Calculated properties

compound & space group & theory & remark & ΔH_f [eV per atom] \\
\hline
Hg2CuTi-type Mn2CuSi & - & DFT-PBEsol & doubtful & -0.11 \\
C50H56F4N4S2 & P-1, #2 & DFT (LDA) & doubtful: it includes the strain energy of another functional's geometry & -0.14 \\
CeReIn5 & P4/mmm & TM & - & -0.10 \\
Rb2Sn2PBi & P3m1 & DFT-PBEsol & - & -0.27 \\